crystal & case & theory & remark & result \\
\hline
β-Si$_{3}$N$_{4}$(0001) surface with 6.0 NH$_{2}$ and 6.0 NH groups per nm² & N atom (in C8H21N3Ta; bonded to C and Ta) of the adsorbed product of the step N-Ta(NtBu)(NEt2)2* + NH3 → N-Ta(NtBu)(NH2)(NEt2)* + HNEt2 (earlier: Ta(NtBu)(NEt2)3 binds at N-H and loses NEt2 as HNEt2), coverage 0.67 per nm² & r2SCAN ΔSCF on r2SCAN+rVV10 geometries & its lab check passed, but had no case like this; the product may have lower forms & N 1s BE (vs. E$_{vac}$ of the adsorbate-free surface, one-point calibration to experiment) 400.87 eV; N 1s relative binding energy (substrate line set to zero) 0.45 eV; N 1s BE shift from the substrate line (initial-state part only) 0.74 eV; final-state (screening) contribution to the N 1s binding energy shift from the substrate line -0.29 eV \\
(10-10) surface of GaN with one NH$_{2}$ group bound to each outermost gallium atom and one hydrogen atom to each outermost nitrogen atom & surface N atom (bonded to 2 H, and to O of the adsorbate; accepting an H bond from N, donating an H bond to N; 0.5 Å above the adsorbate-free surface's top heavy atom) beside reacted atomic O (turned into H2NO (with NH2 from the slab, on Ga)), coverage 1.01 per nm² & r2SCAN ΔSCF on r2SCAN+rVV10 geometries & its lab check passed, but had no case like this; other products may be lower & N 1s BE (vs. E$_{vac}$ of the adsorbate-free surface, one-point calibration to experiment) 404.24 eV; N 1s relative binding energy (substrate line set to zero) 3.17 eV; N 1s BE shift from the substrate line (initial-state part only) 1.35 eV; final-state (screening) contribution to the N 1s binding energy shift from the substrate line 1.82 eV \\
4H-SiC slab with a bare (11-20) face & N atom (bonded to 2 C and Si, and to Si of the surface) of intact adsorbed SiMe3(NMe2), coverage 0.93 per nm² & PBEsol ΔSCF on r2SCAN+rVV10 geometries & its lab check passed, but had no case like this; at best metastable, as a reacted form is lower & N 1s BE (vs. E$_{vac}$ of the adsorbate-free surface, one-point calibration to experiment) 405.54 eV \\
bare, unpassivated (-111) surface of the monoclinic polymorph of HfO$_{2}$ & N atom (in C6H4N3; bonded to C and N, and to Hf of the surface) of reacted benzotriazole (split into C6H4N3 (on Hf) and H (on O)), coverage 0.76 per nm² & HSE06 ΔSCF on r2SCAN+rVV10 geometries & its lab check passed, but had no case like this; other products may be lower & N 1s BE (vs. E$_{vac}$ of the adsorbate-free surface, one-point calibration to experiment) 404.50 eV \\
bare Cu2O(111) & N atom (bonded to 2 C, and to Cu of the surface) of intact adsorbed pyridine, coverage 0.81 per nm² & r2SCAN ΔSCF on r2SCAN+rVV10 geometries & its lab check passed, but had no case like this; another termination may be more stable; the surface is metastable, as it has a lower form; includes a rearrangement of the slab; less sure, as electrons probably drifted into a level that the hole pulls down & N 1s BE (vs. E$_{vac}$ of the adsorbate-free surface, one-point calibration to experiment) 405.45 eV \\
bilayer of a-Al$_{2}$O$_{3}$ on top of a-InGaZnO$_{4}$ & added N atom (bonded to 3 Al at 1.82 to 2.00 Å and 1 In at 2.16 Å; 2.6 Å into the amorphous Al2O3 from the interface) at an O vacancy with added N (charge -1; 2.6 Å into the amorphous Al2O3 from the interface) in a stack & PBEsol ΔSCF on HSE06 geometries & atoms' shifts narrowly missed their lab check; one small model of the interface; includes a wider rearrangement of the stack & core-level N 1s binding energy (on a scale that puts the mean O 1s line of the amorphous Al2O3 at 531 eV, calibrated to one measured line of each element) 396.31 eV \\
bare Cu(111) surface & N atom (bonded to 2 C and Ge; N-C 1.47 to 1.48 Å, N-Ge 1.89 Å) of intact adsorbed Ge(NMe2)4, coverage 1.14 per nm² & PBEsol ΔSCF on r2SCAN+rVV10 geometries & its lab check passed, but had no case like this; the hole is probably overscreened in this small cell & E$_{B}$(N 1s) (E$_{F}$ = 0, calibrated to one experimental line) 399.35 eV \\
TiN(001)/a-Ta$_{2}$O$_{5}$/TiN(001) stack & mean line of the regular N atoms inside the electrode in a stack & PBEsol ΔSCF on r2SCAN geometries & one small model of the interface & N 1s core-electron binding energy (CEBE) from the Fermi level, with one-line calibration to experiment 397.39 eV \\
uncovered, distorted (100) face of TaN in its cubic phase & surface N atom (bonded to 2 Ta, and to P of the adsorbate; 0.9 Å above the adsorbate-free surface's top heavy atom) beside reacted PCl3 (split into P (on N and Ta) and 3 × Cl (on Ta)), coverage 0.65 per nm² & r2SCAN ΔSCF on r2SCAN+rVV10 geometries & its lab check passed, but had no case like this; the thin slab distorts; the surface is metastable, as it has a lower form; the slab is probably too thin, so it may be 0.4 eV off; other products may be lower & E$_{B}$(N 1s) (E$_{F}$ = 0, calibrated to one experimental line) 396.87 eV; N 1s relative binding energy (substrate line set to zero) -1.55 eV; N 1s BE shift from the substrate line (initial-state part only) -1.72 eV; final-state (screening) contribution to the N 1s binding energy shift from the substrate line 0.17 eV \\
OH-terminated amorphous Ta$_{2}$O$_{5}$ (4.7 OH nm⁻²) & N atom (in C7H12HfNO; bonded to 2 C and Hf; accepting an H bond from O) of the adsorbed product of the step O-Hf(C5H5)(NMe2)2* + H2O → O-Hf(C5H5)(NMe2)(OH)* + HNMe2 (earlier: HfCp(NMe2)3 binds at O-H and loses NMe2 as HNMe2), coverage 0.79 per nm² & HSE06 ΔSCF on r2SCAN+rVV10 geometries & its lab check passed, but had no case like this; one small patch, and a learned potential made the glass; the surface is metastable, as it has a lower form; the product may have lower forms & N 1s BE (vs. E$_{vac}$ of the adsorbate-free surface, one-point calibration to experiment) 402.87 eV \\
Ru(0001), with a full layer of H in fcc hollows & N atom (in C12H31MoN4, which has no bond to the surface; bonded to H, 2 C and Mo) of reacted Mo(NtBu)2(NMe2)2 (turned into C12H31MoN4 (with H from the slab, with no bond to the surface)), coverage 0.63 per nm² & r2SCAN ΔSCF on r2SCAN+rVV10 geometries & its lab check passed, but had no case like this; other products may be lower; a charge-transfer final state, so the main line may lie higher & E$_{B}$(N 1s) (E$_{F}$ = 0, calibrated to one experimental line) 400.75 eV \\
OH-terminated amorphous Al$_{2}$O$_{3}$ (7.2 OH nm⁻²) & N atom (bonded to 2 C and Zr; one of 3 alike) of intact adsorbed Zr(NEtMe)4, coverage 0.45 per nm² & PBEsol ΔSCF on r2SCAN+rVV10 geometries & its lab check passed, but had no case like this; one small patch, and a learned potential made the glass; the surface is metastable, as it has a lower form; at best metastable, as a reacted form is lower; a bond of the surface opens & N 1s BE (vs. E$_{vac}$ of the adsorbate-free surface, one-point calibration to experiment) 403.09 eV \\
F/a-SiO$_{2}$ at 4.1 F atoms nm⁻² & N atom (bonded to 2 C and Mo, and to Si of the surface) of intact adsorbed Mo(NtBu)2(NMe2)2, coverage 0.69 per nm² & r2SCAN ΔSCF on r2SCAN+rVV10 geometries & its lab check passed, but had no case like this; one small patch, and a learned potential made the glass; the surface is metastable, as it has a lower form & N 1s BE (vs. E$_{vac}$ of the adsorbate-free surface, one-point calibration to experiment) 404.89 eV \\
bare monoclinic ZrO2(-111) & N atom (bonded to 3 Si, and to Zr of the surface) of intact adsorbed trisilylamine, coverage 0.75 per nm² & r2SCAN ΔSCF on r2SCAN+rVV10 geometries & its lab check passed, but had no case like this; at best metastable, as a reacted form is lower & N 1s BE (vs. E$_{vac}$ of the adsorbate-free surface, one-point calibration to experiment) 402.39 eV \\
bare W(110) surface & N atom (in C8H21N2Si; bonded to 2 C and Si, and to W of the surface) of reacted SiH2(NEt2)2 (split into C8H21N2Si (on W) and H (on W)), coverage 0.67 per nm² & PBEsol ΔSCF on r2SCAN+rVV10 geometries & its lab check passed, but had no case like this; other products may be lower & E$_{B}$(N 1s) (E$_{F}$ = 0, calibrated to one experimental line) 399.17 eV \\
(2×2) phase of fcc-site O on Ir(111) at 1/4 ML coverage & N atom (bonded to H and 2 C, and to Ir of the surface) of intact adsorbed HNEtMe, coverage 0.98 per nm² & RPBE ΔSCF on r2SCAN+rVV10 geometries & its lab check passed, but had no case like this & E$_{B}$(N 1s) (E$_{F}$ = 0, calibrated to one experimental line) 399.74 eV \\
clean TiN(100) & N atom (in C2H6N; bonded to 2 C, and to Ti of the surface) of the adsorbed product of the step SiH(NMe2)3 → SiH(NMe2)2* + NMe2*, coverage 0.86 per nm² & r2SCAN ΔSCF on r2SCAN+rVV10 geometries & its lab check passed, but had no case like this; the program warned about the relaxation's electronic state; the product may have lower forms & E$_{B}$(N 1s) (E$_{F}$ = 0, calibrated to one experimental line) 397.81 eV; N 1s relative binding energy (substrate line set to zero) 0.59 eV; N 1s BE shift from the substrate line (initial-state part only) -0.37 eV; final-state (screening) contribution to the N 1s binding energy shift from the substrate line 0.96 eV \\
OH-terminated amorphous InGaZnO$_{4}$ (6.9 OH nm⁻²) & N atom (in C12H29N3Ta; bonded to 2 C and Ta) of the adsorbed product of the step O-H* + Ta(NtBu)(NEt2)3 → O-Ta(NtBu)(NEt2)2* + HNEt2, coverage 0.86 per nm² & HSE06 ΔSCF on r2SCAN+rVV10 geometries & its lab check passed, but had no case like this; one small patch, and a learned potential made the glass; the surface is metastable, as it has a lower form; the product may have lower forms & N 1s BE (vs. E$_{vac}$ of the adsorbate-free surface, one-point calibration to experiment) 402.29 eV \\
bare hexagonal La$_{2}$O$_{3}$(0001) surface & N atom (bonded to 2 C and Si, and to La of the surface; one of 2 alike) of intact adsorbed SiMe2(NMe2)2, coverage 0.83 per nm² & PBEsol ΔSCF on r2SCAN+rVV10 geometries & its lab check passed, but had no case like this; a little less sure, as it converged slowly & N 1s BE (vs. E$_{vac}$ of the adsorbate-free surface, one-point calibration to experiment) 402.21 eV \\
OH-covered β-Ga$_{2}$O$_{3}$(010) (terminal hydroxyl density 5.8 nm⁻², bridging hydroxyl density 5.8 nm⁻²) & N atom (in NH2; bonded to 2 H, and to Ga of the surface; accepting an H bond from O) of the adsorbed product of the step OH* + NH3 → NH2* + H2O, coverage 0.73 per nm² & r2SCAN ΔSCF on r2SCAN+rVV10 geometries & its lab check passed, but had no case like this; the product may have lower forms & N 1s BE (vs. E$_{vac}$ of the adsorbate-free surface, one-point calibration to experiment) 403.13 eV \\
hydroxylated wurtzite ZnO(0001), with 5.6 bridging OH per nm² & N atom (in H3N2; bonded to 2 H and N, and to Zn of the surface; donating an H bond to O) of the adsorbed product of the step OH* + N2H4 → NHNH2* + H2O, coverage 0.92 per nm² & HSE06 ΔSCF on r2SCAN+rVV10 geometries & the slab has an unscreened polarization field; the slab's own field lowers the top's lines by roughly 0.2 eV against the substrate's; the product may have lower forms & N 1s BE (vs. E$_{vac}$ of the adsorbate-free surface, one-point calibration to experiment) 403.42 eV \\
bare Ta(110) & N atom (bonded to 2 C and Hf) of intact adsorbed HfCp(NMe2)3, coverage 0.81 per nm² & RPBE ΔSCF on r2SCAN+rVV10 geometries & its lab check passed, but had no case like this; partly dissociated, with a bond stretched by over 18%; the hole is probably overscreened in this small cell; a charge-transfer final state, so the main line may lie higher & E$_{B}$(N 1s) (E$_{F}$ = 0, calibrated to one experimental line) 398.25 eV \\
clean GaAs(110) & N atom (bonded to 2 C and Si; one of 2 alike) of intact adsorbed SiH(NMe2)3, coverage 0.74 per nm² & PBEsol ΔSCF on r2SCAN+rVV10 geometries & its lab check passed, but had no case like this & N 1s BE (vs. E$_{vac}$ of the adsorbate-free surface, one-point calibration to experiment) 404.09 eV \\
(10-10) surface of AlN with one NH$_{2}$ group bound to each outermost aluminum atom and one hydrogen atom to each outermost nitrogen atom & surface N atom (bonded to 3 H and Al; donating an H bond to Br, donating an H bond to N; 0.1 Å above the adsorbate-free surface's top heavy atom) beside reacted HBr (split into Br (with no bond to the surface) and H (on N)), coverage 1.08 per nm² & r2SCAN ΔSCF on r2SCAN+rVV10 geometries & its lab check passed, but had no case like this; other products may be lower & N 1s BE (vs. E$_{vac}$ of the adsorbate-free surface, one-point calibration to experiment) 403.97 eV; N 1s relative binding energy (substrate line set to zero) 3.11 eV; N 1s BE shift from the substrate line (initial-state part only) 1.81 eV; final-state (screening) contribution to the N 1s binding energy shift from the substrate line 1.30 eV \\